Computed values

Au₈In₂Sb (C2/m) by r2SCAN => quadrupole coupling size (Sb) 205 MHz, highest NQR line (Sb) 58.8 MHz
RbLiSnTe₂ (C2/m) by r2SCAN+rVV10 => quadrupole coupling size (Li) 0.033 MHz, highest NQR line (Li) 0.016 MHz, field gradient Vzz (Sn) -8.22 ×10²¹ V/m², field gradient's asymmetry (Sn) 0.54